Within r²SCAN, GaAl3P3N (Pmm2) is found to have a ΔE_f of -0.71 eV per atom. rhombohedral Lu-Ru-Ni compound Lu2RuNi3 (No. 166) (ε_biax = -2.4% in the (10-10) plane) was studied in PET-OMat-S (machine-learned potential), where its strain energy equals 13.14 meV/atom and its half-trace of the in-plane stress tensor (compression negative) equals -5.911 GPa. Within r2SCAN+rVV10, orthorhombic TaVNb2W2C6 (No. 38) (remark: doubtful: the cell and its end members may not have kept one structure) is found to have a formation energy referenced to the I4mm phases of TaNbWC3 and VNbWC3 of 6.535 meV/atom. orthorhombic Mg2Cd2HgTe5 (magnesium cadmium mercury telluride) (No. 44) was studied in HISS, where its calculated lowest direct band-gap energy E_dir equals 2.134 eV. Within HSE06, orthorhombic Ru-Pt compound RuPt5 (No. 65) is found to have a calculated band gap of 0.00 eV. CsYTe2 (P-3m1) was studied in r²SCAN, where its ΔE_f equals -1.65 eV per atom. Within r²SCAN, Cu (Fm-3m) (+1.5% biaxial strain in the (110) plane, other dimensions held) is found to have a resistivity ρ at 300 K of 1.8 micro-ohm cm. When unstrained Cu (Fm-3m) is measured, the resistivity is 1.67 μΩ cm (293 K, bulk). Within MS-PBEl, tetragonal La-Hf-Zn compound LaHf2Zn (No. 123) is found to have a N(E) within ~0.2 eV of E_F of 0.666 states/eV per atom and an average Fermi velocity of 3.370 10⁵ m/s. tetragonal Ag2MnGeS4 (No. 82) was studied in PBEsol+DMFT, where its maximum dynamically screened moment of a d shell in the paramagnetic state equals 4.751 μ_B and its max. d-shell μ_inst equals 4.777 μ_B. Within PET-OMAD-S (machine-learned potential), hexagonal Pt-Pd compound PtPd3 (No. 187) is found to have an energy per atom referenced to the Pm-3m structure of 26.00 meV/atom. Within HSE06, triclinic MnV2S4 (manganese vanadium sulfide) (No. 2) (in the unit cell of MnCr2S4) is found to have a magnetic moment of 0.00 Bohr magnetons per atom. Within MACE-MPA-0 (machine-learned potential), tetragonal Ti-Ru-Cu compound TiRuCu2 (No. 123) (remark: without LO-TO splitting) is found to have a highest optical phonon frequency at Γ of 259 cm^-1. Within r2SCAN+rVV10, cubic NbSnO4 (niobium tin oxide) (No. 198) is found to have a calculated band gap of 0.00 eV. cubic Zr-Al compound ZrAl3 (No. 221) (at a pressure of 12 GPa) was studied in PBEsol (remark: without LO-TO splitting), where its highest optical phonon frequency at Γ equals 382 cm^-1. tetragonal BeCdSn2As4 (beryllium cadmium tin arsenide) (No. 82) was studied in HSE06, where its ΔE_f equals -0.21 eV per atom. Within PBEsol, tetragonal Ta-Nb-Cu-Al compound TaNbCu3Al3 (No. 99) ((001) in-plane biaxial strain of +3%, no out-of-plane cell relaxation) (remark: without LO-TO splitting) is found to have a highest optical phonon frequency at Γ of 305 cm^-1. trigonal Au-Cu-In compound AuCu4In (No. 156) was studied in LDA (remark: doubtful), where its N(E) within ~0.2 eV of E_F equals 0.284 states/eV per atom. orthorhombic Na2ScF5 (sodium scandium fluoride) (No. 71) (at a pressure of 6 GPa) was studied in PBEsol, where its calculated band gap equals 6.32 eV. Within MACE-MPA-0 (machine-learned potential), Na3TeF (Pm-3m) (-0.8% biaxial strain in the (001) plane) (remark: without LO-TO splitting) is found to have a highest optical phonon frequency at Γ of 234 cm^-1. Within PBEsol, Cs3KRb2Au3Cl3 (Cm) is found to have an atomic volume of 39.4 Å^3/atom. Within r²SCAN, monoclinic Mg2Ge2P3Bi (No. 5) is found to have a m_h* (harmonic average over directions) of 0.238 m_0 and a max. Γ phonon freq. (computed cell) of 371.8 cm^-1. hexagonal SrPdO3 (strontium palladium oxide) (No. 186) was studied in r²SCAN, where its m_h* (harmonic average over directions) equals 2.408 m_0. Within HSE06, SiGe9 (I-4m2) (-0.8% uniaxial strain along [110]) is found to have an atomic volume of 22.6 Å^3/atom. Within SevenNet-l3i5+D3(BJ) (machine-learned potential), B4CO4 (I-4) is found to have an elastic stiffness c44 of 260.8 GPa, a ν_H of 0.183, a longitudinal sound velocity v_l (polycrystalline) of 12.46 km/s, an isotropic aggregate V_S of 7.761 km/s and a Debye temperature derived from elastic moduli of 1359 K.